{"compound": "tetragonal As2Cu2Sr", "space_group": "I4/mmm, No. 139", "system": "on the lattice of SrPd2As2", "method": "PBEsol", "(ρλ)_c [10⁻¹⁶ Ω m²]": 29.34}
{"compound": "rhombohedral Al3Cu", "space_group": "R-3m, No. 166", "method": "PBE", "(ρλ)_c [10⁻¹⁶ Ω m²]": 6.783}